Simulation summary

formula & symmetry & case & method & remark & result \\
\hline
silicon oxycarbide (amorphous, 9 at% C, 0 at% H, model formula Si42C10O64) & - & reaction Si-O + HBr → Si-Br + H-O of one molecule with one Si-O bond, scissile bond of 1.67 Å chosen to give a low-energy product, attacked Si center 4-fold coordinated by O, departing O 2-fold by Si with a bond angle of 133° & r2SCAN+rVV10 & barely checked against measurements; the glass is a bond-switching model; probably about 0.2 eV too low, to judge by coupled cluster on molecules & transition state energy E_TS (referenced to the free gas and pristine glass) 0.27 eV; energy barrier relative to the most stable pre-reaction complex at the bond 0.81 eV \\
Ta self-diffusion along the Σ5 (210)[001] symmetric tilt grain boundary in bcc Ta & - & - & r²SCAN & this method missed its lab check & VFE of Ta 0.92 eV; E^f_SIA (Ta) 0.94 eV \\
SiH(CH3)3 on Si-precovered Mo(110) (10.7 Si/nm²) & - & 1.12 nm² surface supercell & rev-vdW-DF2 & this method missed its lab check on clean surfaces & adsorbate binding energy (negative = attractive) -0.47 eV \\
hydroxylated hexagonal La2O3(0001), with 10.0 OH per nm² & - & C atom (in C6H16N2Zr; bonded to 3 H and C; one of 2 alike) of the adsorbed product of the step O-H* + O-Zr(NEtMe)3* → (O)2Zr(NEtMe)2* + HNEtMe (earlier: Zr(NEtMe)4 binds at O-H and loses NEtMe as HNEtMe), coverage 0.83 per nm² & HSE06 ΔSCF on r2SCAN+rVV10 geometries & its lab check passed, but had no case like this; one of several forms of this termination; the surface is metastable, as it has a lower form; the product may have lower forms; a little less sure, as it converged slowly & C 1s binding energy (referenced to the vacuum level of the adsorbate-free surface, calibrated to one measured line) 288.60 eV \\
W(110) (clean) & - & band of the antisymmetric Mo-Cl stretch of Cl bonded to Mo and W (one mode per cell) at the reacting site before the step MoCl4* → MoCl3* + Cl* (earlier: MoCl5 dissociates at its bond to Cl), 1.1 nm² supercell & rev-vdW-DF2 & - & avg. bond length (stretching bonds) 2.439 angstrom \\
HfO4Si & I41/amd & Al at the Si position complexed with Al at the Si position, charge state -1, total spin 1/2, point group approx. Cs & DD-PBE0 on HSE06 geometries & this charge is never the stable one & total spin population on the Al atoms -0.01 electrons; total spin population on the Hf atoms -0.02 electrons; total spin population on the O atoms 1.03 electrons; total spin population on the Si atoms 0.00 electrons \\
monoclinic HfO2 & - & Gd at the Hf position & DD-RSH-CAM & this method missed its lab check; 4f levels left out & transition level (+/-) above E_v 1.53 eV; transition level (+/-) below E_c 5.32 eV \\
Pd atom dissolved interstitially in amorphous HfO2 & - & q = +1, E_F = E_g/2 above the VBM, average of the lowest-energy sites of all cells & r²SCAN & not checked against measurements; a learned potential made the glass; the glass settled further in some cells & E_sol vs. bulk Pd 1.90 eV; formation energy with μ_Pd set to the energy of an isolated Pd atom -2.19 eV \\
amorphous Al2O3 film on amorphous InGaZnO4 & - & O atom (bonded to 1 Ga at 1.84 Å, 1 Zn at 2.04 Å and 1 In at 2.16 Å; 2.7 Å from the defect's centre; 1.7 Å into the amorphous InGaZnO4 from the interface) at an O vacancy (charge 0; 3.9 Å into the amorphous InGaZnO4 from the interface) in a stack & r2SCAN ΔSCF on HSE06 geometries & atoms' shifts narrowly missed their lab check; one small model of the interface; includes a wider rearrangement of the stack & O 1s binding energy shift with respect to the same atom without the defect -0.02 eV \\
Si3H8* → SiH3SiHSiH3* + H* on NiSi2(111), Si-terminated, 7.8 CO nm⁻² precoverage & - & 1.15 nm² surface supercell & r2SCAN+rVV10//rev-vdW-DF2 & the same calculation in rev-vdW-DF2 missed its lab check on clean surfaces' barriers; the layer has a lower arrangement that the search missed; counts from the reactant's rearranged layer; the top may be too high, as its layer is in a higher form than the reactant's; the layer is metastable & apparent activation energy relative to the gas-phase reactant 0.32 eV; ΔE_TS relative to the clean surface (gas-phase reference for both) 0.31 eV \\
gas-phase abstraction Nb((CH3)3CN)(N(CH3)2)3 + OH → Nb(CH3C(CH2)(CH3)N)(N(CH3)2)3 + H2O & - & - & PBE0-D3(BJ)//ωB97X-D3(BJ) & the same calculation in ωB97M-V missed its lab check on transition metals' reaction enthalpies & heat of reaction ΔH at 298 K -60.7 kJ/mol \\
HfSSe on HfSe2 with the S plane at the interface (S-Hf-Se upward), AbC CbA stacking & - & site order bottom to top, uppercase = anion, coherently strained layers & rev-vdW-DF2 & not checked against measurements & change in electrostatic potential from the bottom vacuum to the top vacuum -51.6 mV \\